First-principles data

DFT-r2SCAN run on tetragonal Ir2Mn2Ti2GeSi (space group P-4m2) finished: avg. Bader vol. (Ti) = 8.6 Å3, avg. Bader vol. (Mn) = 11.6 Å3, avg. Bader vol. (Ir) = 19.6 Å3, avg. Bader vol. (Ge) = 13.0 Å3, avg. Bader vol. (Si) = 11.4 Å3
DFT-r2SCAN run on Cu3Si (space group Cmmm) finished: elastic constant C11 = 285 GPa, elastic constant C12 = 150 GPa, elastic constant C13 = 83.0 GPa, elastic constant C22 = 181 GPa, elastic constant C23 = 155 GPa, elastic constant C33 = 203 GPa